{"formula": "free-standing HfO2 slab (parent phase: polar orthorhombic Pca21, orientation: (101), cation layers: 8)", "case": "polar axis c, with 1 × (OH⁻ added on the positive face and H⁺ added on the negative face) per 36 Å² cell", "xc": "r2SCAN+rVV10", "remark": "not checked against measurements; sensitive to the arrangement of H", "vacuum level offset ΔE_vac (positive polar face minus negative polar face) [eV]": 0.19, "ionization potential change ΔI compared with the bare slab (bulk valence band top to vacuum level, both faces averaged) [eV]": -0.52}
{"formula": "a free-standing (011) film of 8 cation layers cut from polar orthorhombic (Pca21) Hf0.5Zr0.5O2", "case": "polar axis c, Hf and Zr in alternate planes, with 1 × (O²⁻ added on the positive face and O²⁻ taken off on the negative face) per 37 Å² cell", "xc": "HSE06 on r2SCAN+rVV10 geometries", "remark": "not checked against measurements; it may have no barrier to the lower form; only metastable", "vacuum level offset ΔE_vac (positive polar face minus negative polar face) [eV]": 1.60}
{"formula": "free-standing ZrO2 slab (parent phase: polar orthorhombic Pca21, orientation: (111), cation layers: 5)", "case": "polar axis c, with 1 H2O taken up on each face and 1 × (H⁺ taken off on the positive face and H⁺ added on the negative face) per 46 Å² cell", "xc": "r2SCAN on r2SCAN+rVV10 geometries", "remark": "not checked against measurements; sensitive to the arrangement of H", "vacuum level offset ΔE_vac (positive polar face minus negative polar face) [eV]": 0.01}